Relaxed structures from a DFT study of Pd at the coincidence interface of Mo(110) with β-Si3N4(0001)

They can include metastable forms and reference structures, such as a clean host or a free molecule. Learned potentials proposed many of the starting structures, and made any amorphous part.

A periodic cell (Mo89N64PdSi48), relaxed in r2SCAN with the first 43 atoms held:
202
Lattice="0 7.7175 0 -13.6428 0 0 -1.589 -1.1952 25.0863" pbc="T T T"
Mo -8.42 0.877 0.298
Mo -11.044 1.123 0.42
Mo -5.679 1.087 0.377
Mo -12.134 3.573 0.398
Mo -6.43 3.648 0.365
Mo -1.152 3.65 0.389
Mo -9.145 3.692 0.401
Mo -12.894 6.326 0.419
Mo -1.97 6.362 0.403
Mo -0.095 1.065 0.539
Mo -3.803 3.901 0.468
Mo -4.747 6.328 0.488
Mo -2.956 1.171 0.599
Mo -10.226 6.048 0.669
Mo -7.429 6.262 0.733
N -11.529 1.501 22.033
N -2.222 1.028 22.066
N -6.637 1.457 22.091
Si -14.833 2.458 22.116
N -9.056 4.964 22.099
N -4.761 5.199 22.065
N -13.46 5.405 22.12
Si -10.848 -0.092 22.189
Si -8.401 1.648 22.213
Si -4.013 3.615 22.18
N -2.261 3.849 22.215
Si -1.586 5.47 22.223
Si -7.99 6.339 22.232
N -9.079 0.025 22.329
N -4.514 -0.034 23.431
Si -12.052 2.371 23.426
N -13.751 2.521 23.428
Si -2.784 0.249 23.51
Si -5.623 1.343 23.496
Si -12.49 5.491 23.542
Si -5.175 6.053 23.508
N -11.491 -0.788 23.635
N -8.998 2.539 23.582
N -4.45 2.666 23.573
N -11.335 4.028 23.596
Si -9.538 4.213 23.588
N -6.906 6.341 23.62
N -2.11 6.243 23.74
Mo -10.149 2.359 2.579
Mo -7.406 2.405 2.605
Mo -0.165 4.977 2.603
Mo -11.977 7.519 2.644
Mo -6.497 -0.103 2.721
Mo -12.9 2.395 2.699
Mo -4.7 2.442 2.679
Mo -1.971 2.447 2.66
Mo -11.075 4.912 2.687
Mo -8.308 4.928 2.747
Mo -5.591 4.971 2.726
Mo -2.88 5.015 2.677
Mo -1.068 7.54 2.673
Mo -9.244 7.551 2.683
Mo -3.809 7.56 2.68
Mo -13.793 1.122 4.889
Mo -11.061 1.106 4.898
Mo -8.345 1.12 4.889
Mo -5.598 1.133 4.896
Mo -2.873 1.128 4.906
Mo -11.98 3.672 4.893
Mo -9.242 3.67 4.896
Mo -6.507 3.685 4.914
Mo -3.773 3.704 4.915
Mo -1.061 3.706 4.907
Mo -12.883 6.259 4.889
Mo -10.16 6.257 4.901
Mo -7.426 6.266 4.921
Mo -4.7 6.265 4.919
Mo -1.964 6.275 4.904
Mo -11.974 -0.169 7.118
Mo -9.235 -0.158 7.117
Mo -6.511 -0.154 7.134
Mo -3.775 -0.154 7.144
Mo -1.071 -0.148 7.142
Mo -12.882 2.411 7.124
Mo -10.147 2.403 7.114
Mo -7.403 2.421 7.131
Mo -4.676 2.426 7.127
Mo -1.958 2.411 7.131
Mo -13.792 4.981 7.142
Mo -11.065 4.975 7.122
Mo -8.328 4.977 7.132
Mo -2.871 5.002 7.145
Mo -5.591 5 7.152
Mo -11.061 1.14 9.329
Mo -8.31 1.145 9.344
Mo -5.605 1.077 9.349
Mo -9.233 3.698 9.332
Mo -3.722 3.748 9.34
Mo -12.872 6.268 9.332
Mo -7.414 6.271 9.348
Mo -2.914 1.136 9.408
Mo -13.801 1.168 9.351
Mo -11.943 3.673 9.381
Mo -6.474 3.705 9.354
Mo -1.066 3.713 9.379
Mo -10.151 6.238 9.354
Mo -4.71 6.261 9.414
Mo -1.97 6.294 9.412
Mo -9.167 -0.159 11.402
Mo -12.009 -0.131 11.471
Mo -7.449 2.44 11.521
Pd -4.722 2.558 11.452
Mo -13.601 4.971 11.495
Mo -1.043 -0.18 11.551
Mo -6.42 -0.015 11.645
Mo -12.896 2.357 11.59
Mo -10.176 2.357 11.599
Mo -8.297 4.845 11.564
Mo -10.971 5.029 11.598
Mo -5.687 5.186 11.641
Mo -3.72 -0.119 11.682
Mo -1.963 2.277 11.694
Mo -2.91 4.987 11.656
N -2.404 0.691 13.109
N -11.559 1.4 13.335
N -2.385 3.619 13.338
N -6.818 1.324 13.464
Si -4.127 3.486 13.494
N -9.163 4.968 13.518
N -4.701 5.129 13.513
Si -1.323 6.126 13.474
Si -10.907 -0.329 13.569
Si -8.55 1.579 13.594
Si -14.327 3.347 13.593
Si -8.033 6.313 13.579
N -9.18 -0.058 13.66
N -13.678 4.99 13.795
N -4.623 -0.014 14.724
Si -2.871 0.249 14.791
Si -5.725 1.369 14.839
Si -12.056 2.209 14.844
N -11.378 3.836 14.843
Si -9.629 4.061 14.905
Si -5.265 6.066 14.859
N -13.797 2.451 14.97
N -8.933 2.464 15.024
N -4.621 2.727 14.962
Si -12.451 5.199 15.015
N -7.025 6.25 14.987
N -2.052 6.433 14.989
N -11.464 6.642 15.026
N -2.342 1.074 16.273
N -11.603 1.388 16.331
Si -1.239 2.443 16.324
Si -4.056 3.647 16.345
N -2.288 3.868 16.27
N -4.789 5.253 16.341
Si -10.87 -0.208 16.423
N -9.111 -0.02 16.402
N -6.643 1.413 16.352
Si -8.399 1.596 16.425
N -9.129 4.889 16.376
N -13.447 5.288 16.446
Si -1.567 5.479 16.372
Si -8.052 6.282 16.41
N -4.576 0 17.736
Si -2.819 0.203 17.74
Si -5.624 1.419 17.774
Si -12.123 2.259 17.757
N -13.895 2.398 17.773
N -4.557 2.827 17.8
N -11.402 3.871 17.795
Si -9.635 4.057 17.82
Si -5.291 6.103 17.781
N -7.056 6.27 17.841
N -2.06 6.326 17.814
N -8.875 2.465 17.853
Si -12.446 5.291 17.861
N -11.379 6.697 17.872
N -2.294 1.025 19.197
N -11.611 1.435 19.208
N -6.604 1.457 19.23
Si -1.235 2.438 19.216
Si -4.038 3.662 19.247
N -2.278 3.861 19.234
N -4.801 5.254 19.223
Si -10.848 -0.156 19.291
N -9.088 0.019 19.32
Si -8.368 1.628 19.295
N -9.109 4.905 19.254
N -13.441 5.34 19.288
Si -1.571 5.476 19.275
Si -8.042 6.312 19.295
Si -2.802 0.188 20.648
Si -12.105 2.318 20.623
N -13.871 2.445 20.638
N -11.362 -0.966 20.748
N -4.564 -0.001 20.675
Si -5.609 1.424 20.664
N -8.865 2.481 20.73
N -4.523 2.809 20.691
N -11.386 3.929 20.714
Si -9.609 4.086 20.706
Si -12.431 5.35 20.709
Si -5.282 6.1 20.668
N -7.04 6.307 20.729
N -2.078 6.302 20.73

A periodic cell (Mo89N64PdSi48), relaxed in r2SCAN with the first 43 atoms held:
202
Lattice="0 7.7175 0 -13.6428 0 0 -1.589 -1.1952 25.0863" pbc="T T T"
Mo -8.42 0.877 0.298
Mo -11.044 1.123 0.42
Mo -5.679 1.087 0.377
Mo -12.134 3.573 0.398
Mo -6.43 3.648 0.365
Mo -1.152 3.65 0.389
Mo -9.145 3.692 0.401
Mo -12.894 6.326 0.419
Mo -1.97 6.362 0.403
Mo -0.095 1.065 0.539
Mo -3.803 3.901 0.468
Mo -4.747 6.328 0.488
Mo -2.956 1.171 0.599
Mo -10.226 6.048 0.669
Mo -7.429 6.262 0.733
N -11.529 1.501 22.033
N -2.222 1.028 22.066
N -6.637 1.457 22.091
Si -14.833 2.458 22.116
N -9.056 4.964 22.099
N -4.761 5.199 22.065
N -13.46 5.405 22.12
Si -10.848 -0.092 22.189
Si -8.401 1.648 22.213
Si -4.013 3.615 22.18
N -2.261 3.849 22.215
Si -1.586 5.47 22.223
Si -7.99 6.339 22.232
N -9.079 0.025 22.329
N -4.514 -0.034 23.431
Si -12.052 2.371 23.426
N -13.751 2.521 23.428
Si -2.784 0.249 23.51
Si -5.623 1.343 23.496
Si -12.49 5.491 23.542
Si -5.175 6.053 23.508
N -11.491 -0.788 23.635
N -8.998 2.539 23.582
N -4.45 2.666 23.573
N -11.335 4.028 23.596
Si -9.538 4.213 23.588
N -6.906 6.341 23.62
N -2.11 6.243 23.74
Mo -10.151 2.346 2.577
Mo -7.407 2.389 2.603
Mo -0.167 4.964 2.602
Mo -11.98 7.506 2.644
Mo -6.497 -0.118 2.721
Mo -12.899 2.38 2.698
Mo -4.701 2.43 2.674
Mo -1.97 2.434 2.662
Mo -11.076 4.9 2.683
Mo -8.308 4.913 2.743
Mo -5.591 4.957 2.725
Mo -2.881 5 2.677
Mo -9.246 7.536 2.686
Mo -3.805 7.545 2.681
Mo -1.068 7.527 2.672
Mo -13.798 1.093 4.889
Mo -11.064 1.08 4.901
Mo -8.347 1.093 4.885
Mo -5.599 1.105 4.893
Mo -2.873 1.099 4.91
Mo -11.986 3.642 4.892
Mo -9.242 3.644 4.884
Mo -6.509 3.659 4.913
Mo -3.772 3.674 4.915
Mo -1.062 3.674 4.904
Mo -12.885 6.23 4.888
Mo -10.162 6.228 4.894
Mo -7.425 6.24 4.919
Mo -4.7 6.238 4.917
Mo -1.965 6.241 4.91
Mo -11.977 -0.215 7.117
Mo -9.238 -0.205 7.119
Mo -6.509 -0.193 7.142
Mo -3.772 -0.195 7.145
Mo -1.059 -0.187 7.133
Mo -12.883 2.367 7.132
Mo -10.153 2.365 7.1
Mo -7.41 2.38 7.114
Mo -4.675 2.384 7.124
Mo -13.799 4.934 7.133
Mo -11.064 4.923 7.113
Mo -8.35 4.948 7.125
Mo -5.585 4.956 7.145
Mo -1.955 2.372 7.151
Mo -2.869 4.962 7.153
Mo -5.614 1.027 9.32
Mo -11.034 1.115 9.322
Mo -8.321 1.097 9.323
Mo -9.227 3.656 9.324
Mo -6.516 3.671 9.291
Mo -12.903 6.172 9.261
Mo -13.762 1.092 9.407
Mo -2.877 1.061 9.378
Mo -11.949 3.621 9.374
Mo -3.766 3.671 9.384
Mo -1.062 3.654 9.4
Mo -10.172 6.197 9.367
Mo -7.411 6.208 9.361
Mo -4.714 6.225 9.424
Mo -1.981 6.237 9.425
Pd -12.008 -0.36 11.418
Mo -9.151 -0.182 11.382
Mo -4.733 2.399 11.364
Mo -1.088 -0.184 11.546
Mo -7.396 2.391 11.499
Mo -13.564 4.942 11.501
Mo -6.481 -0.1 11.647
Mo -10.215 2.325 11.584
Mo -12.897 2.358 11.629
Mo -8.291 4.803 11.56
Mo -10.887 4.881 11.608
Mo -5.647 5.005 11.643
Mo -3.801 -0.088 11.744
Mo -2.036 2.267 11.738
Mo -2.866 4.976 11.652
N -2.365 0.669 13.137
N -11.511 1.621 13.431
N -2.368 3.64 13.369
Si -11.048 -0.089 13.485
N -6.825 1.313 13.462
Si -4.118 3.51 13.499
N -9.177 4.995 13.5
N -4.685 5.179 13.501
Si -1.403 6.081 13.459
N -9.263 -0.003 13.621
Si -8.557 1.613 13.586
Si -14.306 3.372 13.609
Si -8.098 6.371 13.571
N -13.679 5.033 13.778
N -4.621 0.017 14.71
Si -2.859 0.258 14.806
Si -5.724 1.401 14.836
Si -5.287 6.101 14.849
Si -12.03 2.346 14.913
N -11.376 3.968 14.894
Si -9.628 4.119 14.909
N -11.537 6.787 14.948
N -13.781 2.517 15.008
N -8.928 2.519 15.013
N -4.632 2.769 14.975
Si -12.465 5.314 15
N -7.052 6.291 14.966
N -2.067 6.436 14.996
N -2.333 1.094 16.28
N -6.646 1.44 16.347
Si -1.24 2.476 16.341
N -2.297 3.894 16.291
N -4.809 5.285 16.333
Si -10.887 -0.142 16.383
N -9.121 0.025 16.378
N -11.582 1.47 16.36
Si -8.403 1.639 16.413
Si -4.066 3.681 16.353
N -9.128 4.936 16.382
N -13.453 5.347 16.441
Si -1.573 5.503 16.382
Si -8.06 6.329 16.406
N -4.579 0.027 17.733
Si -2.821 0.225 17.746
Si -5.629 1.445 17.77
Si -12.123 2.302 17.785
N -13.897 2.429 17.79
N -4.563 2.852 17.803
N -11.405 3.912 17.815
Si -9.638 4.093 17.821
Si -5.298 6.131 17.78
N -7.062 6.307 17.838
N -2.072 6.346 17.823
N -11.384 6.742 17.837
N -8.873 2.5 17.85
Si -12.448 5.334 17.851
N -2.297 1.041 19.204
N -11.61 1.457 19.218
N -6.607 1.473 19.228
Si -1.239 2.457 19.226
N -2.282 3.878 19.243
N -4.808 5.272 19.219
Si -10.85 -0.135 19.276
N -9.09 0.04 19.311
Si -8.37 1.65 19.288
Si -4.042 3.68 19.25
N -9.11 4.927 19.259
N -13.442 5.366 19.283
Si -1.573 5.492 19.278
Si -8.045 6.334 19.294
Si -2.805 0.195 20.649
Si -12.106 2.329 20.632
N -13.872 2.456 20.644
N -11.362 -0.955 20.736
N -4.566 0.008 20.676
Si -5.611 1.433 20.661
N -8.865 2.49 20.731
N -4.527 2.818 20.69
N -11.388 3.939 20.721
Si -9.61 4.095 20.705
Si -12.432 5.362 20.704
Si -5.284 6.109 20.67
N -7.042 6.318 20.73
N -2.08 6.31 20.735

A periodic cell (Mo89N64PdSi48), relaxed in r2SCAN with the first 43 atoms held:
202
Lattice="0 7.7175 0 -13.6428 0 0 -1.589 -1.1952 25.0863" pbc="T T T"
Mo -8.42 0.877 0.298
Mo -11.044 1.123 0.42
Mo -5.679 1.087 0.377
Mo -12.134 3.573 0.398
Mo -6.43 3.648 0.365
Mo -1.152 3.65 0.389
Mo -9.145 3.692 0.401
Mo -12.894 6.326 0.419
Mo -1.97 6.362 0.403
Mo -0.095 1.065 0.539
Mo -3.803 3.901 0.468
Mo -4.747 6.328 0.488
Mo -2.956 1.171 0.599
Mo -10.226 6.048 0.669
Mo -7.429 6.262 0.733
N -11.529 1.501 22.033
N -2.222 1.028 22.066
N -6.637 1.457 22.091
Si -14.833 2.458 22.116
N -9.056 4.964 22.099
N -4.761 5.199 22.065
N -13.46 5.405 22.12
Si -10.848 -0.092 22.189
Si -8.401 1.648 22.213
Si -4.013 3.615 22.18
N -2.261 3.849 22.215
Si -1.586 5.47 22.223
Si -7.99 6.339 22.232
N -9.079 0.025 22.329
N -4.514 -0.034 23.431
Si -12.052 2.371 23.426
N -13.751 2.521 23.428
Si -2.784 0.249 23.51
Si -5.623 1.343 23.496
Si -12.49 5.491 23.542
Si -5.175 6.053 23.508
N -11.491 -0.788 23.635
N -8.998 2.539 23.582
N -4.45 2.666 23.573
N -11.335 4.028 23.596
Si -9.538 4.213 23.588
N -6.906 6.341 23.62
N -2.11 6.243 23.74
Mo -10.161 2.357 2.579
Mo -7.416 2.399 2.605
Mo -0.173 4.974 2.602
Mo -11.987 7.515 2.643
Mo -6.505 -0.108 2.719
Mo -12.909 2.391 2.697
Mo -4.709 2.438 2.675
Mo -1.979 2.447 2.656
Mo -11.084 4.908 2.683
Mo -8.317 4.923 2.746
Mo -5.6 4.965 2.723
Mo -2.888 5.011 2.677
Mo -9.253 7.547 2.681
Mo -1.077 7.536 2.671
Mo -3.816 7.555 2.68
Mo -13.817 1.114 4.882
Mo -11.079 1.098 4.893
Mo -8.362 1.11 4.882
Mo -5.618 1.121 4.891
Mo -2.893 1.116 4.907
Mo -12 3.663 4.895
Mo -9.262 3.661 4.888
Mo -6.524 3.671 4.909
Mo -3.792 3.691 4.908
Mo -1.078 3.695 4.902
Mo -12.902 6.247 4.883
Mo -10.182 6.248 4.897
Mo -7.444 6.254 4.92
Mo -4.718 6.254 4.915
Mo -1.983 6.262 4.906
Mo -12.011 -0.17 7.11
Mo -9.261 -0.173 7.107
Mo -6.531 -0.181 7.144
Mo -3.797 -0.17 7.136
Mo -1.079 -0.175 7.134
Mo -12.915 2.399 7.111
Mo -10.175 2.392 7.114
Mo -7.445 2.407 7.127
Mo -4.712 2.401 7.123
Mo -1.996 2.409 7.129
Mo -13.818 4.974 7.139
Mo -11.087 4.964 7.117
Mo -8.358 4.956 7.108
Mo -5.61 4.974 7.143
Mo -2.899 4.984 7.152
Mo -11.103 1.119 9.325
Mo -8.348 1.107 9.336
Mo -5.641 1.051 9.315
Mo -6.557 3.692 9.297
Mo -12.883 6.241 9.343
Mo -10.149 6.263 9.272
Mo -2.918 1.089 9.362
Mo -13.861 1.163 9.353
Mo -12.001 3.627 9.361
Mo -9.289 3.683 9.378
Mo -3.807 3.699 9.387
Mo -1.105 3.704 9.376
Mo -7.452 6.225 9.357
Mo -4.749 6.238 9.434
Mo -2.021 6.279 9.407
Mo -9.253 -0.186 11.423
Mo -4.768 2.431 11.367
Mo -13.734 4.996 11.443
Mo -1.051 -0.154 11.54
Mo -12.068 -0.056 11.471
Mo -7.418 2.399 11.505
Pd -10.996 5.058 11.5
Mo -6.507 -0.095 11.624
Mo -10.167 2.259 11.593
Mo -12.922 2.408 11.564
Mo -8.275 4.792 11.63
Mo -5.684 5.03 11.649
Mo -2.108 2.274 11.727
Mo -2.853 5.01 11.665
Mo -3.8 -0.075 11.762
N -2.344 0.683 13.136
N -11.56 1.414 13.344
N -2.365 3.652 13.365
N -6.802 1.317 13.457
Si -4.111 3.52 13.501
N -4.662 5.19 13.501
Si -1.316 6.125 13.474
Si -10.909 -0.296 13.562
Si -8.542 1.573 13.596
Si -14.304 3.368 13.584
N -8.926 4.914 13.571
Si -7.952 6.352 13.602
N -9.169 -0.075 13.671
N -13.645 5.008 13.771
N -4.578 0.024 14.71
Si -2.824 0.263 14.805
Si -5.699 1.397 14.836
Si -12.027 2.231 14.848
N -11.327 3.851 14.831
Si -9.571 4.064 14.913
Si -5.222 6.106 14.871
N -8.919 2.45 15.031
N -13.77 2.48 14.969
N -4.617 2.773 14.976
Si -12.417 5.203 14.994
N -6.966 6.308 15.024
N -2.019 6.444 14.998
N -11.435 6.646 15.011
N -2.312 1.09 16.281
N -11.585 1.393 16.331
Si -1.212 2.462 16.326
N -2.264 3.882 16.281
N -4.749 5.283 16.348
Si -10.848 -0.204 16.417
N -9.088 -0.019 16.41
N -6.619 1.427 16.351
Si -8.376 1.595 16.43
Si -4.032 3.669 16.357
N -9.088 4.892 16.387
N -13.416 5.291 16.433
Si -1.535 5.488 16.375
Si -8.019 6.292 16.423
N -4.554 0.017 17.737
Si -2.796 0.214 17.742
Si -5.605 1.434 17.774
Si -12.102 2.263 17.758
N -13.874 2.41 17.777
N -4.541 2.843 17.805
N -11.379 3.874 17.794
Si -9.613 4.06 17.822
Si -5.267 6.12 17.789
N -2.034 6.338 17.814
N -8.858 2.466 17.856
Si -12.425 5.294 17.854
N -7.032 6.28 17.857
N -11.36 6.701 17.866
N -2.28 1.032 19.201
N -11.599 1.436 19.21
N -6.592 1.462 19.229
Si -1.221 2.446 19.217
N -2.265 3.868 19.237
N -4.783 5.265 19.229
Si -10.836 -0.155 19.29
N -9.076 0.02 19.325
Si -8.356 1.63 19.297
Si -4.024 3.672 19.253
N -9.095 4.907 19.258
N -13.426 5.343 19.281
Si -1.555 5.482 19.275
Si -8.03 6.315 19.301
Si -2.795 0.191 20.646
Si -12.099 2.319 20.623
N -13.864 2.448 20.642
N -11.357 -0.965 20.746
N -4.557 0.004 20.677
Si -5.603 1.428 20.665
N -8.86 2.482 20.73
N -4.518 2.813 20.691
N -11.38 3.93 20.714
Si -9.603 4.086 20.706
Si -12.426 5.351 20.708
Si -5.275 6.106 20.671
N -7.033 6.31 20.736
N -2.069 6.306 20.729

A periodic cell (Mo89N64PdSi48), relaxed in r2SCAN with the first 43 atoms held:
202
Lattice="0 7.7175 0 -13.6428 0 0 -1.589 -1.1952 25.0863" pbc="T T T"
Mo -8.42 0.877 0.298
Mo -11.044 1.123 0.42
Mo -5.679 1.087 0.377
Mo -12.134 3.573 0.398
Mo -6.43 3.648 0.365
Mo -1.152 3.65 0.389
Mo -9.145 3.692 0.401
Mo -12.894 6.326 0.419
Mo -1.97 6.362 0.403
Mo -0.095 1.065 0.539
Mo -3.803 3.901 0.468
Mo -4.747 6.328 0.488
Mo -2.956 1.171 0.599
Mo -10.226 6.048 0.669
Mo -7.429 6.262 0.733
N -11.529 1.501 22.033
N -2.222 1.028 22.066
N -6.637 1.457 22.091
Si -14.833 2.458 22.116
N -9.056 4.964 22.099
N -4.761 5.199 22.065
N -13.46 5.405 22.12
Si -10.848 -0.092 22.189
Si -8.401 1.648 22.213
Si -4.013 3.615 22.18
N -2.261 3.849 22.215
Si -1.586 5.47 22.223
Si -7.99 6.339 22.232
N -9.079 0.025 22.329
N -4.514 -0.034 23.431
Si -12.052 2.371 23.426
N -13.751 2.521 23.428
Si -2.784 0.249 23.51
Si -5.623 1.343 23.496
Si -12.49 5.491 23.542
Si -5.175 6.053 23.508
N -11.491 -0.788 23.635
N -8.998 2.539 23.582
N -4.45 2.666 23.573
N -11.335 4.028 23.596
Si -9.538 4.213 23.588
N -6.906 6.341 23.62
N -2.11 6.243 23.74
Mo -10.151 2.358 2.581
Mo -7.405 2.403 2.603
Mo -13.806 4.977 2.607
Mo -11.979 7.517 2.646
Mo -6.496 -0.104 2.719
Mo -12.898 2.394 2.7
Mo -4.698 2.441 2.674
Mo -1.965 2.447 2.66
Mo -11.074 4.911 2.688
Mo -8.309 4.928 2.748
Mo -5.588 4.969 2.725
Mo -2.878 5.012 2.677
Mo -9.247 7.549 2.686
Mo -1.067 7.539 2.674
Mo -3.802 7.557 2.682
Mo -13.791 1.117 4.893
Mo -11.063 1.106 4.905
Mo -8.346 1.112 4.885
Mo -5.596 1.125 4.89
Mo -2.869 1.121 4.907
Mo -11.983 3.669 4.901
Mo -9.248 3.667 4.894
Mo -6.505 3.681 4.909
Mo -3.766 3.698 4.911
Mo -1.055 3.702 4.908
Mo -12.883 6.251 4.894
Mo -10.168 6.254 4.903
Mo -7.423 6.261 4.917
Mo -4.696 6.26 4.915
Mo -1.96 6.266 4.914
Mo -11.977 -0.171 7.124
Mo -9.234 -0.172 7.114
Mo -6.506 -0.163 7.141
Mo -3.764 -0.164 7.141
Mo -1.052 -0.157 7.14
Mo -12.876 2.416 7.139
Mo -10.147 2.402 7.112
Mo -7.405 2.413 7.109
Mo -4.672 2.412 7.118
Mo -1.958 2.417 7.14
Mo -11.063 4.963 7.145
Mo -8.336 4.983 7.11
Mo -5.58 4.986 7.14
Mo -13.778 4.977 7.166
Mo -2.861 4.996 7.154
Mo -11.063 1.092 9.318
Mo -8.321 1.136 9.31
Mo -5.604 1.059 9.306
Mo -9.212 3.69 9.338
Mo -6.502 3.704 9.278
Mo -12.865 6.269 9.344
Mo -2.874 1.1 9.366
Mo -13.806 1.183 9.38
Mo -11.917 3.654 9.425
Mo -3.765 3.707 9.384
Mo -1.06 3.726 9.397
Mo -10.155 6.236 9.383
Mo -7.412 6.233 9.362
Mo -4.707 6.254 9.428
Mo -1.979 6.283 9.426
Mo -9.155 -0.118 11.372
Mo -4.719 2.416 11.375
Mo -1.03 -0.16 11.546
Mo -12.023 -0.04 11.522
Mo -7.313 2.413 11.473
Mo -13.569 5.01 11.516
Mo -6.478 -0.104 11.621
Mo -12.946 2.402 11.597
Pd -10.176 2.51 11.56
Mo -8.293 4.832 11.553
Mo -2.062 2.294 11.722
Mo -5.66 5.036 11.651
Mo -2.858 5.005 11.663
Mo -10.95 5.219 11.689
Mo -3.787 -0.057 11.763
N -2.342 0.682 13.141
N -11.741 1.21 13.418
N -6.777 1.313 13.438
N -2.36 3.654 13.361
Si -8.517 1.615 13.508
Si -4.103 3.516 13.504
N -9.205 5.018 13.491
N -4.662 5.181 13.498
Si -1.352 6.111 13.471
Si -10.887 -0.361 13.619
N -9.172 -0.014 13.622
Si -14.307 3.363 13.604
Si -8.025 6.343 13.55
N -13.665 5.015 13.795
N -4.598 0.009 14.707
Si -2.84 0.256 14.809
Si -5.701 1.393 14.824
Si -12.092 2.151 14.846
N -11.388 3.789 14.812
Si -9.643 4.06 14.872
Si -5.26 6.093 14.852
N -13.815 2.473 14.992
N -8.918 2.473 14.961
N -4.618 2.766 14.973
Si -12.442 5.17 15.027
N -7.024 6.251 14.97
N -2.034 6.441 15.004
N -11.422 6.584 15.063
N -2.341 1.085 16.29
N -11.615 1.365 16.344
N -6.636 1.422 16.33
Si -1.248 2.46 16.342
N -2.292 3.884 16.29
N -4.787 5.278 16.336
Si -10.864 -0.223 16.439
N -9.108 -0.02 16.384
Si -8.396 1.6 16.38
Si -4.058 3.67 16.356
N -9.128 4.88 16.354
Si -1.559 5.486 16.383
Si -8.053 6.277 16.393
N -13.442 5.279 16.454
N -4.579 0.012 17.734
Si -2.82 0.21 17.749
Si -5.627 1.431 17.763
Si -12.124 2.253 17.76
N -13.895 2.405 17.784
N -8.872 2.459 17.825
N -4.564 2.841 17.802
N -11.398 3.864 17.788
Si -9.63 4.052 17.803
Si -5.294 6.116 17.779
N -7.06 6.271 17.831
N -2.055 6.335 17.823
Si -12.441 5.284 17.867
N -11.371 6.687 17.887
N -2.298 1.031 19.205
N -11.611 1.433 19.212
N -6.606 1.46 19.222
Si -1.236 2.443 19.223
N -2.28 3.865 19.241
N -9.105 4.898 19.243
N -4.802 5.263 19.221
Si -10.847 -0.157 19.298
N -9.088 0.018 19.315
Si -8.37 1.628 19.278
Si -4.041 3.67 19.25
N -13.44 5.338 19.292
Si -1.57 5.479 19.28
Si -8.044 6.31 19.287
Si -12.104 2.319 20.623
N -13.87 2.447 20.642
N -4.567 0.002 20.676
Si -2.805 0.19 20.65
Si -5.612 1.427 20.659
N -8.864 2.479 20.722
N -4.527 2.813 20.691
N -11.384 3.93 20.712
Si -9.605 4.084 20.701
Si -12.43 5.349 20.71
Si -5.284 6.103 20.668
N -7.043 6.307 20.726
N -2.078 6.305 20.733
N -11.36 -0.967 20.752
